Simulation summary

| formula | symmetry | functional | result |
|---|---|---|---|
| MgBe3Ge4P8 | C2 | HSE06 | theoretical density 3.313 g/cm^3; average distance from each atom to its closest neighbor 2.228 Å; lattice parameter a 7.472 Å; lattice constant b 10.57 Å; cell length c 7.484 Å; conventional unit-cell parameter β 90.07 deg |
| Hf2ZrS3Se3 | Cm | HSE06+D3 | theoretical density 5.904 g/cm^3; average distance from each atom to its closest neighbor 2.573 Å; lattice parameter a 13.92 Å; lattice constant b 3.687 Å; cell length c 8.972 Å; conventional unit-cell parameter β 107.3 deg |
| Pd8NiPt3 intermetallic | P1 | PBEsol | theoretical density 14.32 g/cm^3; average distance from each atom to its closest neighbor 2.692 Å; lattice parameter a 5.268 Å; lattice constant b 5.431 Å; cell length c 7.085 Å; mean nearest-neighbour (NN) distance of nickel for a coordination number of 11 2.708 Å |
| Pb3Hg3SeS5 | Cm | r2SCAN | theoretical density 7.232 g/cm^3; average distance from each atom to its closest neighbor 2.615 Å; lattice parameter a 15.65 Å; lattice constant b 4.244 Å; cell length c 10.39 Å; conventional unit-cell parameter β 103.3 deg |
| CsRbNbVN4 | F-43m | HSE06 | theoretical density 4.466 g/cm^3; average distance from each atom to its closest neighbor 2.239 Å; lattice parameter a 8.537 Å; mean nearest-neighbour (NN) distance of vanadium for a coordination number of 4 1.783 Å; mean nearest-neighbour (NN) distance of niobium for a coordination number of 4 1.913 Å |
| ordered Tl8Al0.5Ga0.5 | C2/m | PBEsol | theoretical density 11.29 g/cm^3; average distance from each atom to its closest neighbor 3.224 Å; lattice parameter a 11.84 Å; lattice constant b 11.54 Å; cell length c 7.647 Å; conventional unit-cell parameter β 108.7 deg |
| Ni6Co5Pt intermetallic | Pm | r2SCAN | theoretical density 10.50 g/cm^3; average distance from each atom to its closest neighbor 2.440 Å; lattice parameter a 6.109 Å; lattice constant b 2.512 Å; cell length c 8.677 Å; conventional unit-cell parameter β 90.19 deg |
| Mg3ScAlSiO8 | Cm | HSE06 | theoretical density 3.450 g/cm^3; average distance from each atom to its closest neighbor 1.864 Å; lattice parameter a 16.70 Å; lattice constant b 3.126 Å; cell length c 5.581 Å; conventional unit-cell parameter β 96.06 deg |
| MoCo2Ni | Fmmm | r2SCAN | theoretical density 9.958 g/cm^3; average distance from each atom to its closest neighbor 2.511 Å; mean nearest-neighbour (NN) distance of molybdenum for a coordination number of 12 2.524 Å |
| Ca3MgLa2Pt4 intermetallic | C222 | r2SCAN | theoretical density 8.181 g/cm^3; average distance from each atom to its closest neighbor 2.876 Å; lattice parameter a 6.134 Å; lattice constant b 12.98 Å; cell length c 6.132 Å; mean nearest-neighbour (NN) distance of magnesium for a coordination number of 8 2.932 Å |
| Hf2TiTe9 (hafnium titanium telluride) | P-1 | rVV10 | theoretical density 7.243 g/cm^3; average distance from each atom to its closest neighbor 2.908 Å; lattice parameter a 7.175 Å; lattice constant b 9.842 Å; cell length c 10.92 Å; mean nearest-neighbour (NN) distance of hafnium for a coordination number of 8 3.033 Å |
| TiSe3 (titanium selenide) | P21/m | HSE06+D3 | theoretical density 5.480 g/cm^3; average distance from each atom to its closest neighbor 2.439 Å; lattice parameter a 5.271 Å; lattice constant b 3.529 Å; cell length c 9.359 Å; conventional unit-cell parameter β 97.45 deg |